When YPdLi4 [F-43m] is calculated with PET-MAD-S 1.6 (machine-learned potential), the lowest optical phonon at the zone centre (negative if imaginary) is 78.43 cm⁻¹.

We ran DFT (PBEsol) on AuCaMgSi2 [I-4m2] and found that its lowest optical phonon at the zone centre (negative if imaginary) is 102.6 cm⁻¹.

When ordered IrPTe0.75S0.25 [R3] (under biaxial strain of +3% in the (0001) plane, other dimensions fixed) is calculated with r2SCAN meta-GGA, the lowest optical phonon at the zone centre (negative if imaginary) is 93.69 cm⁻¹.

We ran MACE-MPA-0 (machine-learned potential) on CuLaZn2 [R3m] and found that its lowest optical phonon at the zone centre (negative if imaginary) is 67.66 cm⁻¹.